We ran Boltzmann equation in PET-OMat, on a structure that the potential relaxed and DFT didn't on O3Tl2V (Pm) (temperature: 300) and found that its MLIP-BTE average phonon linewidth normalized by frequency at room temperature is 7.80 %, its fractional contribution of the wave-like channel to κ_ph at room temperature from the BTE using a machine-learning potential (MLP) is 26.65 %, its fractional four-phonon scattering rate Γ_4/Γ_tot of heat-carrying phonons at room temperature from the Boltzmann transport equation (BTE) using an ML interatomic potential is 16.8 % and its MLIP-BTE mean free path Λ_50 at 50% thermal conductivity accumulation at room temperature is 6.7 nm.

When Cs2CdSnTe4 (Fddd) is calculated with HSE06, the computed E_gap is 1.65 eV.

We ran r2SCAN+rVV10 on Ga3Mo2Se7 (P-6) and found that its mass density is 5.61 g/cm³, its energy above the lowest-energy combination of other phases is 14 meV per atom and its cohesive energy E_c is 4.04 eV atom⁻¹.

We ran r2SCAN+U on AgCo2LiO4 (P6_3/mmc) (temperature: 300) and found that its lattice thermal conductivity along the most conductive direction at room temperature (BTE, r2SCAN+U) is 49.11 W m⁻¹ K⁻¹, its r2SCAN+U BTE mean phonon thermal conductivity at room temperature neglecting phonon-isotope scattering is 37.20 W m⁻¹ K⁻¹, its r2SCAN+U BTE 4ph share of heat-carrying phonon scattering at room temperature is 9.0 %, its thermal-conductivity-weighted median phonon mean free path Λ_50 at room temperature (Boltzmann transport, r2SCAN with Hubbard U) is 34.2 nm, its r2SCAN+U phonon thermal conductivity in the a direction at room temperature from Boltzmann transport theory is 49.11 W m⁻¹ K⁻¹ and its κ_lat,b (300 K, BTE, r²SCAN+U) is 49.11 W m⁻¹ K⁻¹.

We ran r2SCAN on Ti7Pd9Sb9 (C2) and found that its volume is 19.5 A^3/atom.

We ran r2SCAN+rVV10 on the (121) facet of AsBiCs3In (Ima2) and found that its surface energy γ is 0.27 J m-2.

We ran r2SCAN+rVV10 on Ag3Au2 (I4/mmm) and found that its mass density is 14.01 g/cm³, its energy above the lowest-energy combination of other phases is 8 meV per atom, its cohesive energy E_c is 3.49 eV atom⁻¹ and its N(E_F) is 0.26 per eV per atom.

When FeTi2P3O12 (R-3c) (element: Fe) is calculated with a learned potential, harmonic, on a structure that the potential relaxed and DFT didn't, the lowest Γ-point optical phonon frequency from a machine-learned potential (negative if imaginary) is -759 cm⁻¹, the highest Γ-point phonon frequency without LO-TO splitting (machine-learning potential) is 1086 cm⁻¹, the lowest cell-doubling zone-boundary phonon frequency (MLIP, imaginary modes shown as negative) is -646 cm⁻¹, the frequency of the most unstable phonon mode with a machine-learned interatomic potential (negative, or 0 if all modes are stable) is -759 cm⁻¹ and the MLIP maximum phonon frequency is 1098 cm⁻¹.

When niobium ditelluride (NbTe2) (C2/m) (spin-orbit: if heavy) is calculated with Eliashberg theory (on r2SCAN's linear response, with PBEsol's spin-orbit correction), the isotropic Eliashberg T_c (r2SCAN, SOC-corrected where applicable) is 2.3 K, the r2SCAN superconducting critical temperature from the anisotropic Eliashberg equations with any spin–orbit coupling (SOC) correction applied is 2.9 K, the r2SCAN e-ph coupling parameter λ (incl. SOC correction, if any) is 0.64, the α²F-weighted log-average phonon energy from r2SCAN, including any correction for SOC is 11.1 meV, the Sommerfeld coefficient γ (r2SCAN, SOC-corrected where applicable) is 6.12 mJ/(mol K²) and the intrinsic London penetration depth from r²SCAN, with any correction for spin-orbit coupling is 99 nm.

When CdAl4P4S (I-4) is calculated with DD-r2SCANH with spin-orbit coupling, the energy by which the lowest direct gap exceeds the band gap with the DD-r2SCANH functional is 0.17 eV.

When Ta5W2Mo2B2 (Cmmm) is calculated with r2SCAN, the volume is 14.7 A^3/atom.

We ran r2SCAN's bands fitted to HSE06's (with spin-orbit coupling) on Ca2GeLaN (P4/mbm) (temperature: 300, bands: hse06, doping: 20) and found that its E_g used (HSE06+SOC, < 0 for band overlap) is -0.09 eV.

We ran r2SCAN on AlN8Ti7 (P4/mmm) and found that its rigidity modulus is 203 GPa and its Young's modulus is 495 GPa.

When Al2SiO5 (I41/amd) (temperature: 600) is calculated with Boltzmann equation in PET-MAD, on a structure that the potential relaxed and DFT didn't, the fractional contribution of the wave-like channel to κ_ph at T = 600 K from the BTE using a machine-learning potential (MLP) is 16.98 %, the fractional four-phonon scattering rate Γ_4/Γ_tot of heat-carrying phonons at 600 K from the Boltzmann transport equation (BTE) using an ML interatomic potential is 11.4 %, the MLIP-BTE mean free path Λ_50 at 50% thermal conductivity accumulation at 600 K is 10.1 nm, the lattice thermal conductivity κ_a at 600 K (Boltzmann transport, ML potential) is 10.32 W m⁻¹ K⁻¹, the lattice thermal conductivity along the b axis at 600 K from the Boltzmann transport equation with a machine-learning potential is 10.32 W m⁻¹ K⁻¹ and the lattice thermal conductivity along the c axis at 600 K (BTE, MLIP) is 4.56 W m⁻¹ K⁻¹.

We ran r2SCAN+rVV10 on DyHS (P6_3/mmc) and found that its formation energy from the elements is -1.84 eV atom⁻¹.

When vanadium dioxide (VO2) (P4/nmm) is calculated with r2SCAN+U, the rigidity modulus is 46 GPa and the Young's modulus is 115 GPa.

We ran r2SCAN on spinel cadmium aluminate and found that its bulk modulus K is 196 GPa.

We ran r2SCAN on the (211) facet of MgP2Sn (P-4m2) (remark: may be polar) and found that its surface energy γ is 0.85 J m-2.

We ran r2SCAN on the (101) surface of PaSn4 (I4/m) and found that its vacuum work function is 4.20 eV.

We ran r2SCAN+rVV10 on As2Sb4Te3 (P-3m1) and found that its volume is 28.8 A^3/atom.

When Si3PON5 (Pc) is calculated with fully quasi-harmonic phonons in HSE06 (with r2SCAN's k-mesh correction), the mean linear thermal expansivity at room temperature from fully quasi-harmonic HSE06 phonons is 0.6 ppm/°C.

We ran r2SCAN+D4 on mercury(II) oxide (HgO) (P4_1) and found that its formation energy from the elements is -0.37 eV atom⁻¹. When HgO (red, orthorhombic, Pnma) is measured, the formation enthalpy is -90.7 kJ/mol (298 K).

We ran r2SCAN+rVV10 on Al2BiMgSbTe (P3m1) and found that its rigidity modulus is 22 GPa and its Young's modulus is 56 GPa.

We ran r2SCAN on the (211) facet of Al6CoZn2 (I4/mmm) (no spin) and found that its vacuum work function is 4.16 eV.

When LaZn2NbN4 (P3121) is calculated with HSE06, the computed E_gap is 2.93 eV.

When Li5Sc2TaSb16O32 (C222) is calculated with r2SCAN+rVV10, the mass density is 5.45 g/cm³, the energy above the lowest-energy combination of other phases is 25 meV per atom and the cohesive energy E_c is 4.75 eV atom⁻¹.

When Ag2Au4Bi (Cmcm) is calculated with r2SCAN, the spin polarization of the current (negative for minority spin) is 0.00 %, the smallest principal value of the plasma frequency tensor is 5.36 eV, the largest plasma energy ħω_p along any direction is 6.38 eV, the ρλ is 13.1 10⁻¹⁶ Ω m², the resistivity–mean free path product along the most favorable axis is 11.3 10⁻¹⁶ Ω m² and the resistivity scaling figure of merit ρ_0 × λ (worst axis) is 15.7 10⁻¹⁶ Ω m².

When Ce2Nb3S6Se6Ta3 (P-62m) (temperature: 300) is calculated with r2SCAN (remark: without scattering by spins), the r2SCAN-BTE phonon thermal conductivity at room temperature, maximised over all directions is 8.46 W m⁻¹ K⁻¹, the direction-averaged phonon thermal conductivity of the isotopically pure crystal at room temperature from the Boltzmann transport equation with r2SCAN is 6.39 W m⁻¹ K⁻¹, the lattice contribution to the thermal conductivity along a at room temperature (Boltzmann transport, r2SCAN functional) is 8.46 W m⁻¹ K⁻¹, the component of the lattice thermal conductivity tensor along b at room temperature (DFT-r2SCAN, BTE) is 8.46 W m⁻¹ K⁻¹ and the phonon thermal conductivity along the c axis at room temperature from r2SCAN Boltzmann transport calculations is 1.93 W m⁻¹ K⁻¹.

We ran TASK on beryllium phosphide (Be3P2) (I-42d) and found that its computed E_gap is 1.58 eV.

When CaIrLaSr2 (P4/mmm) is calculated with r2SCAN, from the optical spectrum, the intraband plasma energy ħω_p is 2.87 eV.

When C2CdN4Zn (I2_12_12_1) is calculated with r2SCAN+rVV10, the formation energy from the elements is -0.07 eV atom⁻¹.

When AuGa6Y (P4/mmm) is calculated with r2SCAN, the volume is 19.1 A^3/atom.